Calculations on tetragonal NiCu₄Zn₅ (space group P4/mmm, No. 123) with DFT-r2SCAN yield a color coordinate L* of 88, an a* coordinate in CIELAB color space of 1, a b* (CIELAB color) of 31 and a C* (CIELAB color) of 31.
Calculations on orthorhombic Mo₃B (space group Cmcm, No. 63) with DFT-r2SCAN yield a color coordinate L* of 81, an a* coordinate in CIELAB color space of 1, a b* (CIELAB color) of 2 and a C* (CIELAB color) of 2.
With DFT-r2SCAN, we obtain for tetragonal YPd₄In₆ (space group I-42m, No. 121) a color coordinate L* of 81, an a* coordinate in CIELAB color space of -2, a b* (CIELAB color) of 0.00 and a C* (CIELAB color) of 2.
With DFT-r2SCAN, we obtain for trigonal Rh₄IrPt₇ (space group P-3m1, No. 164) a color coordinate L* of 92, an a* coordinate in CIELAB color space of -1, a b* (CIELAB color) of 3 and a C* (CIELAB color) of 3.
With DFT-r2SCAN, we obtain for tetragonal Y₂Pd₄AlSi₃ (space group P-4m2, No. 115) a color coordinate L* of 75, an a* coordinate in CIELAB color space of 1, a b* (CIELAB color) of 6 and a C* (CIELAB color) of 6.
Calculations on orthorhombic Ca₂LaGa₃ (space group Cmmm, No. 65) with DFT-r2SCAN yield a color coordinate L* of 83, an a* coordinate in CIELAB color space of -2, a b* (CIELAB color) of 3 and a C* (CIELAB color) of 3.
Calculations on hexagonal Y₃Sc (space group P6₃/mmc, No. 194) with DFT-r2SCAN yield a color coordinate L* of 78, an a* coordinate in CIELAB color space of 3, a b* (CIELAB color) of -3 and a C* (CIELAB color) of 4.
Calculations on orthorhombic Sr₃Mg₄Sn₄ (space group Immm, No. 71) with DFT-r2SCAN yield a color coordinate L* of 81, an a* coordinate in CIELAB color space of -3, a b* (CIELAB color) of -4 and a C* (CIELAB color) of 5.
Calculations on Mg3PdGa (space group Pmmn) with DFT-r2SCAN yield a color coordinate L* of 87, an a* coordinate in CIELAB color space of 0.00, a b* (CIELAB color) of -2 and a C* (CIELAB color) of 2.
Calculations on tetragonal Co₂CuSi₂ (space group P4/mbm, No. 127) with DFT-r2SCAN yield a color coordinate L* of 74, an a* coordinate in CIELAB color space of -1, a b* (CIELAB color) of 4 and a C* (CIELAB color) of 4.
With DFT-r2SCAN, we obtain for monoclinic Pd₅P (space group C2/m, No. 12) a color coordinate L* of 79, an a* coordinate in CIELAB color space of 2, a b* (CIELAB color) of 5 and a C* (CIELAB color) of 6.
With DFT-r2SCAN, we obtain for BaMgGa3 (space group Cmcm) a color coordinate L* of 75, an a* coordinate in CIELAB color space of 2, a b* (CIELAB color) of -4 and a C* (CIELAB color) of 5.
Calculations on hexagonal SrAg₃In₂ (space group P6₃/mmc, No. 194) with DFT-r2SCAN yield a color coordinate L* of 83, an a* coordinate in CIELAB color space of 4, a b* (CIELAB color) of 2 and a C* (CIELAB color) of 4.
With DFT-r2SCAN, we obtain for hexagonal CaRh₆Si₃As (space group P-6m2, No. 187) a color coordinate L* of 78, an a* coordinate in CIELAB color space of -2, a b* (CIELAB color) of 6 and a C* (CIELAB color) of 7.
Calculations on orthorhombic Ca₃Ag₃Zn₂ (space group Cmcm, No. 63) with DFT-r2SCAN yield a color coordinate L* of 89, an a* coordinate in CIELAB color space of -2, a b* (CIELAB color) of 1 and a C* (CIELAB color) of 2.
With DFT-r2SCAN, we obtain for tetragonal CrRh₂Au (space group P4/mmm, No. 123) a color coordinate L* of 88, an a* coordinate in CIELAB color space of -1, a b* (CIELAB color) of 7 and a C* (CIELAB color) of 7.